Calculated properties

r²SCAN gives ordered Ga<sub>0.8125</sub>Al<sub>0.1875</sub> (P1) a resistivity times mean free path along worst axis of 10.1 ×10⁻¹⁶ Ω m².
r²SCAN gives Cu1 Ga3 Ir4 Y2 (P-4m2) a plasma frequency of 3.73 eV, a rms Fermi velocity of 4.75 ×10⁵ m/s, a resistivity times mean free path of 17.6 ×10⁻¹⁶ Ω m², a lowest plasma frequency of 2.27 eV, a highest plasma frequency of 4.28 eV and a resistivity times mean free path along best axis of 13.5 ×10⁻¹⁶ Ω m².
r²SCAN predicts that Co2 N1 V4 (Fd-3m) has a shear modulus of 123 GPa, a Young's modulus of 316 GPa, a Poisson ratio of 0.28, a density of 7.13 g/cm³, a hydrostatic bulk modulus of 240 GPa and a universal anisotropy index of 0.00.
r²SCAN gives Ni2TiIn (Fm-3m) an electrons per atom (filled shells, Ni 3d) of 8.9, a band centre from the Fermi level (filled shells, Ni 3d) of -2.09 eV, an electrons per atom (filled shells, Ti 3d) of 2.9, a band centre from the Fermi level (filled shells, Ti 3d) of -2.26 eV, an electrons per atom (filled shells, In 5s) of 1.2 and a band centre from the Fermi level (filled shells, In 5s) of -6.97 eV.